{"compound": "HNaTe", "space_group": "P21/m", "method": "MACE-MPA-0 (machine-learned potential)", "remark": "doubtful: it relaxed to a cell whose proportions differ from the given one's by over 8%", "mean atomic volume [Å3/atom]": 25.9}
{"compound": "InGa3AsBi3", "space_group": "Amm2", "method": "BEEF-vdW", "mean atomic volume [Å3/atom]": 33.5}